{"formula": "Ca2Fe7O11", "sg": "C2/m", "case": "(001) surface, ending in CaO over O and Fe, from the bulk band edges", "xc": "DFT-r2SCAN", "VBM depth below vacuum [eV]": 2.4}
{"formula": "AGS (AgGaS2)", "sg": "Pna21", "case": "S vacancy (V_S), Wyckoff 4a (0.1, 0.14, 0.61), at the chemical potential limit that most favors the defect", "xc": "r2SCAN with HSE06 band edges", "E_f(q = +2, EF = E_VBM) [eV]": -0.09, "E_f(q = 0, EF = E_VBM) [eV]": 1.75, "E_f(q = -1, EF = E_VBM) [eV]": 3.53, "E_f(q = -2, EF = E_VBM) [eV]": 5.86}
{"formula": "Mn2RhTe6", "sg": "P-31m", "xc": "r2SCAN+rVV10", "E_exf [meV/Å²]": 24.5, "E_exfoliation [meV/atom]": 110, "exfoliation energy of the unrelaxed monolayer [meV/Å²]": 32.7, "monolayer density of states at the Fermi level [per eV per atom]": 0.19, "single-layer work function Φ [eV]": 4.98}
{"formula": "La2PtCuSn4(113) surface", "sg": "Amm2", "case": "Pt-terminated, with Sn beneath", "xc": "DFT-r2SCAN", "electron work function [eV]": 3.9}
{"formula": "Rb3TiF7(110) surface", "sg": "P4/mbm", "case": "terminated by a half-occupied layer of Rb2F2, with Rb beneath, from the bulk band edges", "xc": "DFT-HSE06", "electron affinity (EA) [eV]": 1.9}
{"formula": "Sr4(CN2)N2", "sg": "Pnma", "case": "(100) surface, ending in Sr over N, N and Sr", "xc": "DFT-r2SCAN", "remark": "The ionisation energy lies outside the usual range, so it may be wrong", "offset of the empty surface band minimum below the bulk CBM [eV]": 1.11, "isotropic surface stress f (tensile positive) [N/m]": 0.4}
{"formula": "Cd3ZnS4", "sg": "P-43m", "case": "Zn-on-Cd antisite defect (Zn_Cd), Δμ at the growth limit of lowest defect ΔHf", "xc": "r2SCAN with HSE06 band edges", "midgap formation energy [eV]": 0.06}
{"formula": "C12H12BIN8Pb", "sg": "P-1", "case": "(1-11) surface, ending in H (out of BC3NH3) over C (out of C2N2H), H (out of NH), CH, H (out of PbCH2), half a plane of N, PbCH (out of PbCH2), C, C, N (out of NH), CN2H (out of C2N2H), NH, C2H, BC3NH2 (out of BC3NH3) and CN2H2I", "xc": "r2SCAN+rVV10", "offset of the empty surface band minimum below the bulk CBM [eV]": 0.43, "isotropic surface stress f (tensile positive) [N/m]": 0.0}
{"formula": "KScO2", "sg": "R-3m", "case": "F substitutional on O (F_O)", "xc": "r2SCAN with HSE06 band edges", "remark": "further charges may be stable", "charge-state transition level (+/0) referenced to the VBM [eV]": 4.95, "charge-state transition level (+/0) under the CBM [eV]": 0.41}
{"formula": "SnSiS3", "sg": "P21/c", "xc": "DFT-HSE06", "computed monolayer bandgap Eg [eV]": 2.95}
{"formula": "Hf2ON2", "sg": "P1", "case": "N vacancy (V_N), crystallographic site 1a located at 0.98, 0.2, 0.92", "xc": "r2SCAN with HSE06 band edges", "remark": "further charges may be stable", "luminescence band width at room temperature for capture of a hole by the defect with charge +1 [eV]": 0.49}
{"formula": "rutile SnO2", "sg": "P42/mnm", "case": "Al on Sn's site next to In on Sn's site", "xc": "DFT-HSE06", "remark": "Al_Sn–In_Sn(+2) can rearrange into a lower defect; the host may rearrange around Al_Sn–In_Sn(+2)", "net magnetic moment of the defect with charge +2 [μ_B]": 2}
{"formula": "tungstenite (tungsten disulphide)", "sg": "P63/mmc", "case": "C substitutional on S (C_S)", "xc": "DD-RSH-CAM", "remark": "further charges may be stable", "spectral width of the emission at room temperature (e⁻ capture, initial q = 0) [eV]": 0.19}
{"formula": "SrAgGa6(101) surface", "sg": "P4/mmm", "case": "Ga-terminated, with 2 Ga beneath", "xc": "DFT-r2SCAN", "electron work function [eV]": 4.4}
{"formula": "MnV2TeO7", "sg": "P-1", "xc": "r2SCAN+U", "closest V–O contact distance [Å]": 1.65, "closest Te–O contact distance [Å]": 1.87, "closest Mn–O contact distance [Å]": 2.08}
{"formula": "Bi3TiO7(111) surface", "sg": "C2221", "case": "O-terminated, with Ti beneath and, on the other side, O-terminated, with O and Bi2O beneath", "xc": "DFT-r2SCAN", "γ_avg [J m-2]": 0.55, "average of the principal surface stresses (mean of both faces, tension positive) [N/m]": -0.3}
{"formula": "CdZnSe2", "sg": "P3m1", "case": "Li substitutional on Cd (Li_Cd), Δμ at the growth limit of lowest defect ΔHf", "xc": "r2SCAN+rVV10 with HSE06 band edges", "E_f(q = +1, EF = E_VBM) [eV]": 1.11, "E_f(q = 0, EF = E_VBM) [eV]": 0.83, "E_f(q = -1, EF = E_VBM) [eV]": 0.94}
{"formula": "BaBiSbO6", "sg": "P-31c", "case": "Nd substitutional on Bi (Nd_Bi)", "xc": "r2SCAN with HSE06 band edges", "unpaired electron count excluding 4f shells at charge +2": 0.00, "unpaired electron count excluding 4f shells at charge 0": 0.00, "unpaired electron count excluding 4f shells at charge -1": 1, "unpaired electron count excluding 4f shells at charge -2": 0.00}
{"formula": "Gd2Mo2C3", "sg": "C2/m", "case": "(100) surface, ending in C over Gd", "xc": "DFT-r2SCAN", "electron work function [eV]": 4.8}
{"formula": "CrMoTe4", "sg": "P1", "xc": "r2SCAN+rVV10", "ΔEf [eV atom⁻¹]": -0.2}
{"formula": "NaAu(IO3)4", "sg": "P1", "case": "Na-on-Au antisite defect (Na_Au)", "xc": "r2SCAN with HSE06 band edges", "remark": "further charges may be stable", "charge-state transition level (0/2-) referenced to the VBM [eV]": 1.95, "charge-state transition level (0/2-) under the CBM [eV]": 1.64}
{"formula": "monoclinic Cu2SiS3", "sg": "Cc", "xc": "DFT-r2SCAN", "volume per atom [Å3/atom]": 17}
{"formula": "3C-silicon carbide", "case": "interstitial Br diffusion, q = -1", "xc": "CCSD(T) embedded in RPA+", "remark": "The final single points moved r2SCAN's barrier by -0.14 eV, so it depends on the k-points, or on which electronic state a run finds; The program warned of gap_may_close; The region's orbitals weren't clearly set apart from the rest in both structures, so the two regions may not be alike; The program warned of embedding_orbital_count_uncertain and gap_may_close; this method missed its lab check", "barrier to long-range migration in 3D [eV]": 1.18}
{"formula": "TiBrCl", "sg": "Pmn21", "xc": "DFT-HSE06", "computed monolayer bandgap Eg [eV]": 2.67}
{"formula": "C9H6EuN3O7", "sg": "P-1", "xc": "r2SCAN+rVV10", "closest O–H contact distance [Å]": 0.98, "closest N–H contact distance [Å]": 1.03, "closest C–H contact distance [Å]": 1.08, "closest C–O contact distance [Å]": 1.25, "closest C–N contact distance [Å]": 1.31, "distance between nearest carbon atoms [Å]": 1.38}
{"formula": "zirconium pentatelluride (ZrTe5)", "sg": "Cmcm", "case": "(021)-oriented surface, terminated by a half-occupied layer of Te, with a half-occupied layer of Te and Te beneath", "xc": "r2SCAN+rVV10", "isotropic surface stress f (tensile positive) [N/m]": 0.3}
{"formula": "Hf2N2S", "sg": "P-3m1", "case": "N vacancy (V_N)", "xc": "r2SCAN with HSE06 band edges", "remark": "further charges may be stable", "N_unpaired (q = +3)": 0.00, "N_unpaired (q = +2)": 1, "N_unpaired (q = +1)": 0.00}
{"formula": "TlNdS2", "sg": "R-3m", "case": "Tl vacancy, in the growth that favours it most", "xc": "r2SCAN+rVV10 with HSE06 band edges", "midgap formation energy [eV]": 0.06}
{"formula": "CaAgSbTe3", "sg": "P21/m", "case": "Sb vacancy, in the growth that favours it most", "xc": "r2SCAN+rVV10 with HSE06 band edges", "remark": "further charges may be stable", "midgap formation energy [eV]": 0.14}
{"formula": "Lu2WO6", "sg": "P212121", "case": "interstitial O", "xc": "r2SCAN with HSE06 band edges", "charge-state transition level (2+/+) referenced to the VBM [eV]": 1.24, "charge-state transition level (2+/+) under the CBM [eV]": 3.72, "charge-state transition level (+/0) referenced to the VBM [eV]": 1.54, "charge-state transition level (+/0) under the CBM [eV]": 3.43, "charge-state transition level (0/2-) referenced to the VBM [eV]": 2.64, "charge-state transition level (0/2-) under the CBM [eV]": 2.32}
{"formula": "Cu2(PO4)F", "sg": "C2/c", "case": "neutral F vacancy, F-rich", "xc": "DFT-r2SCAN", "formation energy [eV]": 3.0}
{"formula": "Ba2HfO4", "sg": "I4/mmm", "case": "O vacancy (V_O), atomic position 4e: 0, 0, 0.16", "xc": "r2SCAN with HSE06 band edges", "remark": "further charges may be stable", "charge-state transition level (2+/+) referenced to the VBM [eV]": 2.81, "charge-state transition level (2+/+) under the CBM [eV]": 2.05, "charge-state transition level (+/0) referenced to the VBM [eV]": 4.14, "charge-state transition level (+/0) under the CBM [eV]": 0.72}